First-principles data

| formula | symmetry | case | functional | DD-RSH-CAM donor ionization energy [eV] | acceptor charge transition level (CTL) of the defect above E_V in DD-RSH-CAM [eV] | DD-RSH-CAM energy separation between the deepest defect level and the nearer of the VBM and CBM [eV] |
|---|---|---|---|---|---|---|
| zinc-blende ZnS | F-43m | N on S's site | the study of a defect in DD-RSH-CAM (in r2SCAN's lattice) | 3.50 | 0.90 | 0.90 |